Calculated properties

the orthorhombic Y$_{4}$SbS$_{2}$ (012) surface in Cmcm was studied in r2SCAN+rVV10, where its surface energy equals 1.09 J/m2.